Ti4AuC2Sb [P-6m2], neutral Au-on-Sb antisite, 32-atom cell, from the pure elements; TM (remark: doubtful: it includes the strain energy of another functional's geometry); defect formation energy -0.2 eV
La3Bi2Te (lanthanum bismuth telluride) [No. 71], neutral bismuth-on-tellurium antisite (Bi_{Te}), 30-atom cell, from the pure elements; r2SCAN; defect formation energy 1.1 eV
intermetallic Hf3V8Mo [No. 8], neutral vacant vanadium site (Va_{V}) (site 2 of 4), 36-atom cell, from the pure elements; r2SCAN; defect formation energy 2.3 eV
Ca2Ru3O8 (calcium ruthenium oxide) [No. 12], neutral vacant calcium site (Va_{Ca}), 26-atom cell, from the pure elements; PBEsol; defect formation energy 6.1 eV
intermetallic MgMo4Ir5 [No. 123], neutral vacant molybdenum site (Va_{Mo}) (site 2 of 2), 40-atom cell, from the pure elements; PBEsol; defect formation energy 3.4 eV
intermetallic Sr3PdSn3Bi2 [No. 157], neutral tin-on-bismuth antisite (Sn_{Bi}), 27-atom cell, from the pure elements; MS1 (remark: doubtful: it includes the strain energy of another functional's geometry); defect formation energy 0.2 eV
ZrTiI4, neutral Zr vacancy in a sheet, 36-atom cell, from the pure elements; PET-OMat-S+D3(BJ) (machine-learned potential); defect formation energy 1.1 eV
ordered RuGe0.5Sn0.5 [No. 123], neutral ruthenium-on-tin antisite (Ru_{Sn}), 32-atom cell, from the pure elements; LDA (remark: doubtful: it includes the strain energy of another functional's geometry); defect formation energy 1.7 eV
Cd3Ga2GeO8 [No. 8], neutral vacant oxygen site (Va_{O}) (site 2 of 8), 28-atom cell, from the pure elements; HSE06 (remark: doubtful: it includes the strain energy of another functional's geometry); defect formation energy 3.1 eV
intermetallic Pt5AlSn [No. 123], neutral tin-on-platinum antisite (Sn_{Pt}) (12-fold site), 28-atom cell, from the pure elements; HSE06 (remark: doubtful: it includes the strain energy of another functional's geometry); defect formation energy 0.0 eV
Y2Sc2GaN5 (yttrium scandium gallium nitride) [No. 166], neutral vacant nitrogen site (Va_{N}) (next to 6 Y), 30-atom cell, from the pure elements; r2SCAN+rVV10; defect formation energy 4.4 eV
intermetallic HfTiZnGa [No. 119], neutral vacant hafnium site (Va_{Hf}), 32-atom cell, from the pure elements; r2SCAN+D3(BJ)+SOC; defect formation energy 1.9 eV